| Crystal | Case | Functional | Remark | Shortest distance from W to the nearest W [Å] | Shortest distance from W to the nearest N [Å] | Shortest distance from W to the nearest Ti [Å] | Shortest distance from N to the nearest N [Å] | Shortest distance from N to the nearest Ti [Å] | Shortest distance from Ti to the nearest Ti [Å] |
|---|---|---|---|---|---|---|---|---|---|
| Ti60W15N25 (amorphous) | melt-quenched | PBEsol | a learned potential made the glass | 2.48 | 1.96 | 2.42 | 2.53 | 1.92 | 2.47 |